With optB88-vdW//rev-vdW-DF2, we obtain for cyclo[CCHCHCHCH] on Ru/Si-terminated RuSi(110) in the CsCl structure type (remark: the same calculation in rev-vdW-DF2 missed its lab check) an E_form using CH4 gas and H2 gas as references of 5.68 eV.
With r²SCAN+rVV10, we obtain for a vacant O site at the 180° domain wall lying in the (010) plane of the polar o-phase (Pca2₁) of Hf0.5Zr0.5O2 (with the tetragonal pattern reversed and the polar layers in register, which is locally Pbca, cations ordered in planes that alternate along c, charge 0, defect at (0.25, 0.75, 0.25) of the non-polar parent's cell, 3-fold O site, one defect per 53 Å² of wall) (remark: not checked against measurements) a defect–wall interaction energy, with attraction counted as positive of 0.013 eV and a magnitude of ΔE between the domains on either side of the wall of 0.000 eV.